MS-B86bl predicts that the Cd-Pd-Au compound CdPdAu6 (space group I4/mmm, tetragonal) (at 6 GPa) has a V/N of 16.5 Å³/atom.

r2SCAN+rVV10 gives the V-Cr-W compound VCrW (space group I4mm, tetragonal) a V/N of 13.3 Å³/atom.

HSE06 gives Au2Si (gold silicide) (space group Cmc21, orthorhombic) a V/N of 18.4 Å³/atom.

r2SCAN+rVV10 predicts that KNaPb2Br6 (potassium sodium lead bromide) (space group R3, rhombohedral) (uniaxial strain ε = +2.4% along [1-100]) has a V/N of 35.2 Å³/atom.